SevenNet-l3i5 (machine-learned potential) run on TiMo7 (space group P4/mmm) finished: lowest optical phonon at the zone centre (negative if imaginary) = 89.08 cm⁻¹
PET-OMat-S (machine-learned potential) run on As1 Ga4 N2 P1 (space group P3m1, No. 156) finished: lowest optical phonon at the zone centre (negative if imaginary) = 55.71 cm⁻¹
DFT (PBEsol) run on Mo1 O6 Zn3 (space group R3, No. 146) finished: lowest optical phonon at the zone centre (negative if imaginary) = 64.52 cm⁻¹, mean electronic relative permittivity = 6.310, long-wavelength refractive index (mean over directions) = 2.512, birefringence (extraordinary less ordinary index) = -0.101
r2SCAN meta-GGA run on C1 Lu5 (space group R-3m, No. 166), in the Sc5C lattice finished: lowest optical phonon at the zone centre (negative if imaginary) = 23.90 cm⁻¹
HSE06 hybrid DFT run on Pd4 Ru2 Sc3 Zr3 (space group I4/mmm, No. 139) finished: lowest optical phonon at the zone centre (negative if imaginary) = 57.56 cm⁻¹
r2SCAN meta-GGA run on Pb5 Se4 Te1 (space group C2/m, No. 12), -0.75% uniaxial strain parallel to [001] finished: lowest optical phonon at the zone centre (negative if imaginary) = 15.88 cm⁻¹
HSE06 hybrid DFT run on TaPd (space group P4/nmm), +0.8% uniaxial strain along [100] finished: lowest optical phonon at the zone centre (negative if imaginary) = 137.3 cm⁻¹
DFT-LDA run on Al1 As4 B1 In2 (space group Amm2, No. 38) finished: lowest optical phonon at the zone centre (negative if imaginary) = 42.43 cm⁻¹